r2SCAN meta-GGA predicts that Na16PdO7 (space group Fm-3m) (gap: G0W0, wavelength: 589, thickness: 500) has a calculated Kane energy of the transition across the least direct gap of 1.55 eV.
r2SCAN meta-GGA gives VBO$_4$ (space group No. 141) a calculated Kane energy of the transition across the least direct gap of 0.01 eV.
r2SCAN meta-GGA predicts that MgCdSn$_2$P$_4$ (space group No. 82) has a calculated Kane energy of the transition across the least direct gap of 3.59 eV and a calculated height of the onset of absorption above the band gap of 0.10 eV.
r²SCAN+rVV10 gives RbHf$_2$AsS$_3$ (space group No. 8) (gap: HSE06, wavelength: 589, thickness: 500) a calculated Kane energy of the transition across the least direct gap of 0.28 eV.
r²SCAN+rVV10 gives vacancy-ordered double perovskite cesium hexachlorostannate (space group No. 225) a calculated Kane energy of the transition across the least direct gap of 0.00 eV.
r²SCAN+rVV10 gives SbPSe$_3$ (space group No. 9) a calculated Kane energy of the transition across the least direct gap of 0.66 eV.
r2SCAN meta-GGA gives NaGe$_2$N$_3$ (space group No. 44) (gap: HSE06, wavelength: 589, thickness: 500) a calculated Kane energy of the transition across the least direct gap of 1.25 eV.
r²SCAN+rVV10 predicts that SnTa2O6 (space group C2/c) (gap: G0W0, wavelength: 589, thickness: 500) has a calculated Kane energy of the transition across the least direct gap of 0.00 eV.
r2SCAN meta-GGA predicts that BaCuScSeS$_2$ (space group No. 63) has a calculated Kane energy of the transition across the least direct gap of 0.00 eV.
r²SCAN+rVV10 predicts that KAsBr$_4$ (space group No. 52) has a calculated Kane energy of the transition across the least direct gap of 1.34 eV.
r²SCAN+rVV10 predicts that ThTiBr4Cl4 (space group I-4) has a calculated Kane energy of the transition across the least direct gap of 0.02 eV.
r2SCAN meta-GGA gives BaAg$_2$S$_2$ (space group No. 164) (gap: HSE06, wavelength: 589, thickness: 500) a calculated Kane energy of the transition across the least direct gap of 2.97 eV.
r2SCAN meta-GGA gives Rb3BN2 (space group C2/c) (gap: HSE06, wavelength: 589, thickness: 500) a calculated Kane energy of the transition across the least direct gap of 0.00 eV.
r²SCAN+rVV10 predicts that AgWO$_3$(OH)·H$_2$O (space group No. 4) (gap: HSE06, wavelength: 589, thickness: 500) has a calculated Kane energy of the transition across the least direct gap of 0.00 eV.
r²SCAN+rVV10 gives Cd$_2$WS$_4$Br$_2$ (space group No. 8) a calculated Kane energy of the transition across the least direct gap of 0.26 eV.
r2SCAN meta-GGA predicts that Ba$_2$SbO$_4$ (space group No. 12) (gap: HSE06, wavelength: 589, thickness: 500) has a calculated Kane energy of the transition across the least direct gap of 1.52 eV.
r²SCAN+rVV10 gives Na$_2$ZnTe$_2$ (space group No. 72) a calculated Kane energy of the transition across the least direct gap of 0.00 eV.
r2SCAN meta-GGA predicts that B$_3$AsSe$_6$ (space group No. 157) has a calculated Kane energy of the transition across the least direct gap of 0.06 eV.
r²SCAN+rVV10 predicts that RaGe$_2$Br$_6$ (space group No. 65) has a calculated Kane energy of the transition across the least direct gap of 4.06 eV and a calculated height of the onset of absorption above the band gap of 0.13 eV.
r²SCAN+D4 predicts that WMoS$_4$ (space group No. 187) has a calculated Kane energy of the transition across the least direct gap of 0.04 eV and a calculated height of the onset of absorption above the band gap of 0.56 eV.
r²SCAN+rVV10 gives potassium tetrabromoindate (KInBr$_4$) (space group No. 52) a calculated Kane energy of the transition across the least direct gap of 2.23 eV.
r²SCAN+rVV10 gives Hg$_2$SnF$_4$ (space group No. 87) a calculated Kane energy of the transition across the least direct gap of 0.25 eV.
r²SCAN+rVV10 predicts that niobium trisulfide (NbS$_3$) (space group No. 62) has a calculated Kane energy of the transition across the least direct gap of 0.17 eV.
r²SCAN+rVV10 predicts that BaMgAs2O7 (space group P21/c) (gap: G0W0, wavelength: 205, thickness: 500) has a calculated Kane energy of the transition across the least direct gap of 0.11 eV.
r2SCAN meta-GGA predicts that LuYS$_3$ (space group No. 62) has a calculated Kane energy of the transition across the least direct gap of 0.00 eV.
r2SCAN meta-GGA gives MgTi$_2$Ir$_2$Sn$_2$ (space group No. 122) a calculated Kane energy of the transition across the least direct gap of 0.01 eV.
r²SCAN+rVV10 predicts that Ca2HgAs2 (space group Cmc21) has a calculated Kane energy of the transition across the least direct gap of 1.26 eV.
r2SCAN meta-GGA gives RaHgTeS (space group No. 36) a calculated Kane energy of the transition across the least direct gap of 3.02 eV and a calculated height of the onset of absorption above the band gap of 0.05 eV.
r2SCAN meta-GGA predicts that LiMoSbO$_6$ (space group No. 60) has a calculated Kane energy of the transition across the least direct gap of 0.00 eV.
r2SCAN meta-GGA predicts that anti-bixbyite magnesium phosphide has a calculated Kane energy of the transition across the least direct gap of 0.00 eV.
r2SCAN meta-GGA predicts that tetragonal rutile tin dioxide (gap: HSE06, wavelength: 589, thickness: 500) has a calculated Kane energy of the transition across the least direct gap of 0.00 eV.
r²SCAN+rVV10 predicts that YOBr$_3$ (space group No. 4) has a calculated Kane energy of the transition across the least direct gap of 0.01 eV.